r2SCAN meta-GGA gives Ag on β-Ga2O3(-201) an interfacial energy of 1.39 J/m^2.
r2SCAN meta-GGA gives ScRe2 on 6H-SiC(000-1) an interfacial energy of 0.94 J/m^2.
r2SCAN meta-GGA gives a film of Ti2AlC on GaN(10-10) an interfacial energy of -0.15 J/m^2.
r2SCAN meta-GGA predicts that a film of Pd2Ga on Ga2AsP(001) has an interfacial energy of 0.92 J/m^2.
r2SCAN meta-GGA predicts that Na on ZnS(001) has an interfacial energy of -2.10 J/m^2.
r2SCAN meta-GGA gives Zn on AlSb(110) an interfacial energy of 0.72 J/m^2.
r2SCAN meta-GGA predicts that Nb6C5 on InGaP2(001) has an interfacial energy of 0.67 J/m^2.
r2SCAN meta-GGA predicts that a film of WN on F-terminated diamond(111) has an interfacial energy of -6.16 J/m^2.
r2SCAN meta-GGA gives a film of VNi2Ga on Ge(111) an interfacial energy of 0.35 J/m^2.
r2SCAN meta-GGA gives YAg on InGaAs2(001) an interfacial energy of -1.57 J/m^2.
r2SCAN meta-GGA predicts that a film of ZrRh3 on GaN(000-1) has an interfacial energy of 1.27 J/m^2.
r2SCAN meta-GGA predicts that a film of MoIr on Ge(001) has an interfacial energy of 1.04 J/m^2.